First-principles data

Within HSE06, the Sc-La pair (Sc_Hf–La_Hf) in monoclinic HfO₂ (charge -1, spin 1/2, about C1 symmetry, nucleus: O with 1 Sc at 2.04 Å, 1 Hf at 2.07 Å, 1 O at 2.11 Å and 1 La at 2.35 Å, with the most spin) (remark: this charge is never the stable one) is found to have an isotropic hyperfine parameter a for ¹⁷O of -60.8 MHz, a ¹⁷O dipolar hyperfine coupling T (A∥ = a_iso + 2T) of -80.5 MHz, a ¹⁷O NQCC of -8.32 MHz, a ηQ of 0.30, a net unpaired spin inside the atomic Voronoi polyhedron of 0.491 electrons and a s-orbital spin population in the atom's PAW sphere of 0.011 electrons.